First-principles data

We ran DFT (r2SCAN) on SrPd4Ge12 [Im-3] and found that its volume-normalized absorption cross section of a small nanosphere in water (400–700 nm) is 13 μm²/μm³ and its volume-normalized absorption cross section of a small nanosphere in water (700–1350 nm) is 4.4 μm²/μm³.
When CGeTi2 [R-3m, rhombohedral] is calculated with DFT (r2SCAN), the titanium 3d density of states at the Fermi energy per eV per titanium atom is 0.89, the germanium 4s density of states at the Fermi energy per eV per germanium atom is 0.020, the germanium 4p density of states at the Fermi energy per eV per germanium atom is 0.24 and the carbon 2p density of states at the Fermi energy per eV per carbon atom is 0.058.